Simulation summary

With r2SCAN+rVV10, we obtain for tetrakis(dimethylamido)hafnium adsorbed on a full inhibitor layer of hexafluoroacetylacetone (enol) (bound by Hhfac → C5HO2F6* + ½ H2; 2.5 per nm²) on Ru(0001) (clean surface) (1.57 nm² cell) a shortest distance from the molecule's Hf to an inhibitor's F of 3.36 Å, a height of the precursor's Hf above the undisturbed layer's top heavy atom of 1.9 Å and a net Bader charge of the adsorbed molecule of 0.35 e.